{"formula": "single interstitial Sr atom in a-Si2N2O", "case": "charge state +1, E_F at midgap, averaged over the lowest-energy site of each cell", "xc": "PBEsol on r2SCAN geometries", "remark": "not checked against measurements; a learned potential made the glass; charge or spin leaves the guest in some cells; the guest binds to a flaw of the glass in some cells; this method may prefer other sites", "solution energy referenced to bulk Sr [eV]": -1.65, "E_sol vs. isolated Sr atom [eV]": -3.46}
{"formula": "Mo2C", "sg": "Pbcn", "case": "interstitial S, most stable site, S takes a site of C and pushes that atom out, S next to 6 Mo, host C displaced off the lattice sites, S taken from S2 gas", "xc": "r²SCAN", "remark": "not checked against measurements; the lowest interstitial has a host atom off its site, which may take a high barrier to reach; in the undisturbed crystal it would dissolve less, bind to vacancies more strongly and perhaps move faster", "heat of solution without zero-point correction [eV]": 2.35, "heat of solution with zero-point correction [eV]": 2.40}
{"formula": "atomic Rh incorporated interstitially in silicon-rich a-SiN:H ([H] = 13 at.%)", "case": "q = 0, average of the lowest-energy sites of the cells", "xc": "DD-PBE0 on r2SCAN geometries", "remark": "not checked against measurements; the glass is a bond-switching model", "E_sol vs. isolated Rh atom [eV]": -4.15}
{"formula": "cubic hafnium(IV) carbide", "sg": "Fm-3m, #225", "case": "In-on-Hf substitution (In_Hf)", "xc": "PBEsol on r2SCAN geometries", "remark": "not checked against measurements", "solution energy of In relative to bulk In and bulk Hf [eV]": 6.37}
{"formula": "tetragonal tantalum nitride (Ta4N3)", "sg": "I4/mmm, #139", "case": "Cd-on-N substitution (Cd_N), B1-derived structure with ordered vacancies, energetically preferred inequivalent site", "xc": "RPBE on r2SCAN geometries", "remark": "not checked against measurements", "dissolution energy of Cd with bulk Cd and N2 as reference states [eV]": 9.18}
{"formula": "orthorhombic titanium monosilicide", "sg": "Pnma, #62", "case": "Au-on-Si substitution (Au_Si), chemical potentials bounded by the elemental phases or spontaneous vacancy formation, competing compounds not considered", "xc": "RPBE on r2SCAN geometries", "remark": "not checked against measurements", "dissolution energy of Au from bulk Au (Ti-rich) [eV]": -0.05, "dissolution energy of Au from bulk Au (Si-rich) [eV]": 1.43}
{"formula": "tetragonal tantalum nitride (Ta4N5)", "sg": "I4/m, #87", "case": "Y in an interstitial position (Y_i)", "xc": "optB86b-vdW on r2SCAN geometries", "remark": "not checked against measurements", "solution energy of Y relative to bulk Y [eV]": -0.30}
{"formula": "cubic hafnium(III) nitride", "sg": "Fm-3m, #225", "case": "Fe in an interstitial position (Fe_i)", "xc": "r²SCAN", "remark": "not checked against measurements; it pushes an atom of N off its site", "solution energy of Fe relative to bulk Fe [eV]": 7.53}
{"formula": "an extra Ti atom in silicon-rich hydrogenated amorphous silicon nitride (SiN:H) with 13% H", "case": "charge +2, Fermi level at mid-gap, mean over cells' lowest sites", "xc": "r2SCAN+rVV10 on r2SCAN geometries", "remark": "not checked against measurements; the glass is a bond-switching model", "solution energy referenced to bulk Ti [eV]": 1.40, "E_sol vs. isolated Ti atom [eV]": -3.47}
{"formula": "tetragonal niobium nitride (Nb4N3)", "sg": "I4/mmm, #139", "case": "B in an interstitial position (B_i), B in its ground-state site, adjacent to 6 Nb, reference state: alpha-rhombohedral boron", "xc": "PBEsol on rescaled r2SCAN geometries", "remark": "not checked against measurements", "heat of solution without zero-point correction [eV]": -0.97}
{"formula": "glassy Zr2Al2O7", "case": "one H2 molecule, most stable location in one simulation box, center-to-nearest-atom distance in undisturbed glass: 2.08 Å, shortest contact: H···O 1.94 Å", "xc": "r2SCAN on r2SCAN+rVV10 geometries", "remark": "not checked against measurements; a learned potential made the glass; for the intact gas, which may also react with the glass", "E_sol (vs. free gas, < 0 if bound) [eV]": 0.49}
{"formula": "WC", "sg": "P-6m2", "case": "P trapped at a vacancy of C, P next to 6 W and 8 C, including the vacancy's formation, P taken from PH3 with release of H2, removed C referred to the pure element", "xc": "RPBE on rescaled r2SCAN geometries", "remark": "not checked against measurements", "heat of solution without zero-point correction [eV]": 1.29, "solution energy including r2SCAN zero-point energy [eV]": 1.16}
{"formula": "cubic OsAl intermetallic", "sg": "Pm-3m, #221", "case": "Ni-on-Os substitution (Ni_Os)", "xc": "optB86b-vdW on r2SCAN geometries", "remark": "not checked against measurements", "solution energy of Ni relative to bulk Ni and bulk Os [eV]": -0.56}
{"formula": "CoSi2", "sg": "Fm-3m", "case": "B trapped at a vacancy of Co, B next to 8 Si, including the vacancy's formation, B taken from B2H6 with release of H2, removed Co referred to the pure element", "xc": "PBEsol on rescaled r2SCAN geometries", "remark": "not checked against measurements", "heat of solution without zero-point correction [eV]": 1.69, "solution energy including r2SCAN zero-point energy [eV]": 1.33}
{"formula": "hexagonal hafnium metal", "sg": "P6_3/mmc, #194", "case": "In on a lattice site (In_Hf)", "xc": "RPBE on r2SCAN geometries", "remark": "not checked against measurements", "solution energy of In relative to bulk In [eV]": -0.27}
{"formula": "cubic rhodium aluminide", "sg": "Pm-3m, #221", "case": "I in an interstitial position (I_i), preferred site, I with 2 Al and 4 Rh as neighbors, host Al displaced from regular lattice positions, HI as I source and H2 as by-product", "xc": "r²SCAN", "remark": "not checked against measurements; the small cell strains the interstitial, raising its energy", "heat of solution without zero-point correction [eV]": 12.60, "heat of solution with zero-point correction [eV]": 12.63}
{"formula": "atomic Mg incorporated interstitially in a-C:H ([H] = 36 at.%)", "case": "charge state +2, E_F at midgap, averaged over the lowest-energy site of each cell", "xc": "PBEsol on r2SCAN geometries", "remark": "not checked against measurements; the glass is a bond-switching model; charge or spin leaves the guest in some cells", "solution energy referenced to bulk Mg [eV]": 3.09, "E_sol vs. isolated Mg atom [eV]": 1.38}
{"formula": "glassy SnO2", "case": "one He atom, most stable location in one simulation box, center-to-nearest-atom distance in undisturbed glass: 2.41 Å, shortest contact: He···O 2.47 Å", "xc": "PBE0-D3(BJ) on r2SCAN+rVV10 geometries", "remark": "not checked against measurements; a learned potential made the glass", "E_sol (vs. free gas, < 0 if bound) [eV]": 0.13}
{"formula": "cubic zirconium(III) nitride", "sg": "Fm-3m, #225", "case": "B bound to the Zr vacancy, B coordination: 3 N, incl. E_f(V_Zr) vs. elemental Zr, B source: B2H6, H2 released", "xc": "r²SCAN", "remark": "not checked against measurements", "heat of solution without zero-point correction [eV]": 4.92, "heat of solution with zero-point correction [eV]": 4.62}
{"formula": "single interstitial Ti atom in a-Ta40W35Si25", "case": "largest-void insertion with ionic relaxation, mean of the per-site values", "xc": "r²SCAN", "remark": "not checked against measurements; a learned potential made the glass; the glass settled further at some sites", "solution energy referenced to bulk Ti [eV]": 0.68}
{"formula": "single interstitial Pd atom in a-Ti35Al15N50", "case": "largest-void insertion with ionic relaxation, mean of the per-site values", "xc": "r²SCAN", "remark": "not checked against measurements; a learned potential made the glass; the glass settled further at some sites", "solution energy referenced to bulk Pd [eV]": 0.80}
{"formula": "tetragonal Ru2Al3 intermetallic", "sg": "I4/mmm, #139", "case": "Nb-on-Al substitution (Nb_Al), lowest-energy inequivalent site", "xc": "optB86b-vdW on r2SCAN geometries", "remark": "not checked against measurements", "solution energy of Nb relative to bulk Nb and bulk Al [eV]": 0.15}
{"formula": "tetragonal moly disilicide", "sg": "I4/mmm, #139", "case": "Ca-on-Si substitution (Ca_Si), chemical potentials bounded by the elemental phases or spontaneous vacancy formation, competing compounds not considered", "xc": "r²SCAN", "remark": "not checked against measurements; may not be converged with the cell's size", "dissolution energy of Ca from bulk Ca (Mo-rich) [eV]": 2.93, "dissolution energy of Ca from bulk Ca (Si-rich) [eV]": 3.63}
{"formula": "single interstitial Pt atom in a-InGaZnO4", "case": "charge state +3, E_F at midgap, averaged over the lowest-energy site of each cell", "xc": "HSE06 on r2SCAN geometries", "remark": "not checked against measurements; a learned potential made the glass", "E_sol vs. isolated Pt atom [eV]": -4.66}
{"formula": "glassy GeO2", "case": "one Ar atom, most stable location in one simulation box, center-to-nearest-atom distance in undisturbed glass: 2.87 Å, shortest contact: Ar···O 2.99 Å", "xc": "r2SCAN on r2SCAN+rVV10 geometries", "remark": "not checked against measurements; a learned potential made the glass", "E_sol (vs. free gas, < 0 if bound) [eV]": 0.01}
{"formula": "hexagonal niobium(III) nitride", "sg": "P-6m2, #187", "case": "Mn-on-N substitution (Mn_N), chemical potentials bounded by the elemental phases or spontaneous vacancy formation, competing compounds not considered", "xc": "RPBE on r2SCAN geometries", "remark": "not checked against measurements", "dissolution energy of Mn from bulk Mn (Nb-rich) [eV]": 4.59, "dissolution energy of Mn from bulk Mn (N-rich) [eV]": 6.50}
{"formula": "an extra Na atom in amorphous Ru72B28", "case": "relaxed from the largest voids, mean over sites", "xc": "r²SCAN", "remark": "not checked against measurements; a learned potential made the glass", "solution energy referenced to bulk Na [eV]": 2.62}
{"formula": "extra Co in BPSG doped at 3 B and 2 P per 14 Si", "case": "q = 0, average of the lowest-energy sites of the cells", "xc": "HSE06 on r2SCAN geometries", "remark": "not checked against measurements; the glass is a bond-switching model", "E_sol vs. isolated Co atom [eV]": -2.01}
{"formula": "trigonal niobium subnitride", "sg": "P-31m, #162", "case": "Sn-on-Nb substitution (Sn_Nb), chemical potentials bounded by the elemental phases or spontaneous vacancy formation, competing compounds not considered", "xc": "RPBE on r2SCAN geometries", "remark": "not checked against measurements", "dissolution energy of Sn from bulk Sn (Nb-rich) [eV]": 3.08, "dissolution energy of Sn from bulk Sn (N-rich) [eV]": 1.86}
{"formula": "trigonal tungsten hemicarbide", "sg": "P-31m, #162", "case": "Cl bound to the W vacancy, Cl in V_W (3 W, 5 C nearby), displaced host C, solution energy with vacancy formation, Cl from HCl, H2 released, μ_W = elemental W", "xc": "r²SCAN", "remark": "not checked against measurements", "heat of solution without zero-point correction [eV]": 3.82, "heat of solution with zero-point correction [eV]": 3.83}
{"formula": "V2AlC", "sg": "P63/mmc", "case": "Na on Al's site", "xc": "r²SCAN", "remark": "not checked against measurements", "solution energy of Na relative to bulk Na and bulk Al [eV]": 3.16}
{"formula": "NbSi2", "sg": "P6222", "case": "Pd on Nb's site, rich limits set by the pure elements or spontaneous vacancies, ignoring other compounds", "xc": "RPBE on r2SCAN geometries", "remark": "not checked against measurements", "dissolution energy of Pd from bulk Pd (Nb-rich) [eV]": 1.83, "dissolution energy of Pd from bulk Pd (Si-rich) [eV]": 0.25}